Simulation summary

| crystal | space group | functional | calculated least direct gap [eV] |
|---|---|---|---|
| triclinic Mg$_4$MnV$_3$(PO$_4$)$_4$(OH)F$_3$ | P1, No. 1 | r²SCAN+U | 2.28 |